Simulation summary

r2SCAN+U gives CuCd4O5 [C2/c] a net spin moment of 0.0 μB per atom.
r2SCAN+rVV10 predicts that MgCr2As2 [P42/nmc] has a compression modulus of 59 GPa.
DFT-r2SCAN predicts that CaBe4CN2 [R-3m] has a calculated minimum direct band gap of 2.57 eV.
DFT-r2SCAN gives Co3MoN4 [P-43m] a modulus of rigidity (G) of 52 GPa and an elastic modulus (E) of 139 GPa.